| Crystal | Space group | System | Theory | Remark | Result |
|---|---|---|---|---|---|
| TiAl3-type TaPd₃ | - | - | DFT (PBE) | - | density of states within about 0.2 eV of the Fermi level 0.377 states/eV per atom; mean Fermi velocity 5.134 10⁵ m/s |
| tetragonal MgAg₂SiTe₄ | I-4 | - | MACE-MPA-0 (machine-learned potential) | - | bulk modulus 37 GPa |
| WCrS4 | P-6m2 | - | HSE06 hybrid DFT | - | theoretical smallest direct gap 0.721 eV |
| hexagonal WCrSe₄ | P-6m2 | +1.5% shear strain between [1-100] and [0001] | GW (G0W0 from PBE) | - | theoretical band gap 0.95 eV |
| tetragonal TiNbO₄ | P-4m2 | at 3 GPa | HSE06 hybrid DFT | - | magnetic moment 0.17 μB per atom |
| monoclinic PtPdSi | Pm | +2.25% biaxial strain in the (001) plane | DFT-LDA | - | density of states within about 0.2 eV of the Fermi level 0.213 states/eV per atom |
| monoclinic Pd₂Ni₂SiGe₃ | Pm | +3% biaxial strain in the (001) plane | SevenNet-l3i5 (machine-learned potential) | - | volume 15.0 Å³ per atom |
| orthorhombic Na₄TiP₂O₉ | Cmme | - | PBE0+D3(BJ)-ATM | doubtful: the step to a band edge, which was taken from another method's bands, may not hold here | theoretical band gap 5.31 eV |
| monoclinic ordered Sc₀.₈₇₅Al₀.₁₂₅N | C2/m | - | DFT (PBEsol) | without LO-TO splitting | highest zone-center phonon 670 cm⁻¹ |
| trigonal ordered Zr₀.₅Ti₀.₅S₂ | P-3m1 | -1.2% biaxial strain in the (0001) plane | LDA+SOC | - | theoretical band gap 0.00 eV |
| orthorhombic Mg₄HfTiO₈ | P222₁ | - | MS2 | - | volume 11.1 Å³ per atom |
| Hg2SSe | P3m1 | - | DFT (PBE) | - | lowest optical phonon at the zone centre (negative if imaginary) 22.41 cm⁻¹ |